Computed values

With DFT (PBEsol), we obtain for the Ti_Ni substitution at the CSL Σ5 (310)[001] symmetric tilt boundary in CaF2-structured NiSi2 (Γ = 1/0.92 atoms/nm²) (remark: not checked against measurements; the solute relaxes over 1 Å off that site) a segregation energy from its most stable form, off the lattice sites beside an empty Ni site, in bulk NiSi2 (negative if bound) (most stable site) of -1.82 eV.